When Cd6Te5Se [No. 157] ((0001) biaxial strain, ε = +0.8%) is calculated with PBE+D3, the electron band mass is 0.05 m_e.
We ran BLYP on TiHf [No. 25] (lattice parameters set to TiNb values) and found that its near-Fermi-level density of states (DOS, window half-width ≈ 0.2 eV) is 1.247 states/eV per atom.
We ran PET-MAD-S 1.6+D3(BJ) (machine-learned potential) on ScGaO3 [R3c] and found that its cell volume per atom is 10.6 Å³/atom.
Measurements on unstrained GeO2 (rutile, P42/mnm) find a band gap of 4.68 eV. When alpha-cristobalite germania ((001) biaxial strain, ε = -2.4%) is calculated with GGA-PBE, the calculated minimum vertical band gap is 3.155 eV.
When Sn4AsF4Cl [No. 8] is calculated with HSE06@PBE, the calculated minimum vertical band gap is 1.037 eV.
We ran DFT-LDA on In3P2As [P3m1] (+1.5% biaxial strain in the (0001) plane, other dimensions held) and found that its average nearest-neighbor distance ⟨d_NN⟩ is 2.556 Å, its distance from arsenic to the closest atom in its first coordination shell is 2.604 Å and its longest As bond length in the first coordination shell is 2.620 Å.
When ZrTi2VS8 [No. 10] is calculated with GGA-PBEsol, the near-Fermi-level density of states (DOS, window half-width ≈ 0.4 eV) is 0.348 states/eV per atom, the spin polarisation of the electronic states near the Fermi level is 41.43 % and the highest spin moment of any atom is 0.716 Bohr magnetons.
We ran GGA-PBE on InGa5P6 [Cm] and found that its electron band mass is 0.13 m_e.